When a Ga atom (bonded to 4 O at 1.82 to 1.84 Å) in amorphous In-Ga-Zn oxide (In:Ga:Zn = 2:3:1) (defect-free, quenched sample 6) is calculated with HSE06 on r2SCAN geometries (remark: such values missed their lab check; a learned potential made the glass), the C_Q(⁷¹Ga) is 19.5 MHz.